Computed values

MgSb2 in I4_122, temperature: 600, carriers: electrons, doping: 19 by r2SCAN => AMSET electron mobility along the second-best axis at 600 K 129 cm²/Vs, polar optical phonon (POP) fraction of intrinsic electron scattering at 600 K 83 %, polar optical phonon scattering rate of electrons in the pure crystal at 600 K 47.9 per ps, μ_e (n = 10¹⁹ cm⁻³, 600 K, AMSET) 89 cm²/Vs, electrical conductivity at an electron concentration of 10¹⁹ cm⁻³ and 600 K (AMSET) 142 S/cm, AMSET-calculated best-axis power factor (PF) at 600 K, maximized over electron concentration 51.5 μW/(cm K²)
ZnSc2Se4 spinel, temperature: 600, carriers: electrons, doping: 19 by r2SCAN => AMSET electron mobility along the second-best axis at 600 K 48 cm²/Vs, polar optical phonon (POP) fraction of intrinsic electron scattering at 600 K 100 %, polar optical phonon scattering rate of electrons in the pure crystal at 600 K 122.6 per ps, μ_e (n = 10¹⁹ cm⁻³, 600 K, AMSET) 41 cm²/Vs, electrical conductivity at an electron concentration of 10¹⁹ cm⁻³ and 600 K (AMSET) 65 S/cm, AMSET-calculated best-axis power factor (PF) at 600 K, maximized over electron concentration 3.7 μW/(cm K²)
sulvanite-type Cu3VTe4 in P-43m, temperature: 600, carriers: electrons, doping: 19 by r2SCAN => AMSET electron mobility along the second-best axis at 600 K 10 cm²/Vs, polar optical phonon (POP) fraction of intrinsic electron scattering at 600 K 85 %, polar optical phonon scattering rate of electrons in the pure crystal at 600 K 53.2 per ps, μ_e (n = 10¹⁹ cm⁻³, 600 K, AMSET) 7 cm²/Vs, electrical conductivity at an electron concentration of 10¹⁹ cm⁻³ and 600 K (AMSET) 11 S/cm, AMSET-calculated best-axis power factor (PF) at 600 K, maximized over electron concentration 37.5 μW/(cm K²)
Cu2CdSiTe2Se2 in Fmm2, temperature: 600, carriers: electrons, doping: 19 by r2SCAN => AMSET electron mobility along the second-best axis at 600 K 186 cm²/Vs, polar optical phonon (POP) fraction of intrinsic electron scattering at 600 K 92 %, polar optical phonon scattering rate of electrons in the pure crystal at 600 K 43.4 per ps, μ_e (n = 10¹⁹ cm⁻³, 600 K, AMSET) 134 cm²/Vs, electrical conductivity at an electron concentration of 10¹⁹ cm⁻³ and 600 K (AMSET) 214 S/cm, AMSET-calculated best-axis power factor (PF) at 600 K, maximized over electron concentration 16.3 μW/(cm K²)